Formula; Symmetry; Theory; Result
RbKIF2; I4/mmm; a fit to the RPA's screening (on r2SCAN's bands); inverse screening length μ 1.28 Å⁻¹
CrAlGe; Fdd2; DFT-PBE; calculated bandgap 0.00 eV